{"formula": "tetragonal ordered W0.5Mo0.5O3", "sg": "P4/mmm, no. 123", "case": "at a pressure of 7.5 GPa", "xc": "GGA-PBEsol", "a [Å]": 3.762, "length of lattice vector c [Å]": 7.523, "ρ_calc [g/cm^3]": 5.861, "mean distance to the closest neighbouring atom [Å]": 1.879}